Sn2Ge7Si3 (space group P3m1), sheared by +1.5% between the [1-100] and [11-20] axes
functional: GFN1-xTB (tight binding)
energy relative to the unstrained cell: 0.192 meV/atom
shear stress: 0.291 GPa

K2AlH5 (space group P4/mmm)
functional: r²SCAN
hole mass (harmonic mean over directions): 0.955 m_e